Simulation summary

Crystal  Symmetry  System  Functional  Remark  Hole effective mass (harmonic mean over directions) [m₀]  experiment
α-stannous selenide  Pnma  +1.5% strain applied along the [100] axis  rev-vdW-DF2  doubtful  0.230  unstrained SnSe (orthorhombic, Pnma): hole mass = 0.15 m_e (density-of-states)
Pb2Zn2S3Se  P3m1  keeping the Cd2Zn2S3Se lattice  LDA  -  0.948  -